Calculations on substitutional gold on the palladium site (site 1 of 4) in Hf₂Pd₉Sn in P4/mmm, #123 (1 in 18) with vdW-DF3-opt2 (remark: doubtful: it includes the strain energy of another functional's geometry) yield a substitution energy E_sub of 0.8 eV.

With PBEsol, we obtain for Cs₂Na₄CuAgO₄ in Cmmm, #65 (remark: doubtful: it relaxed to a cell whose proportions differ from the given one's by over 8%) a strong-absorption onset (α = 10 μm⁻¹) of 3.136 eV, a R(589 nm) of 15.64 %, an index of refraction n for 589 nm light of 2.308, an extinction coefficient κ (λ = 589 nm) of 0.042, an index of refraction n for 193 nm light of 1.139 and an extinction coefficient κ (λ = 193 nm) of 1.173.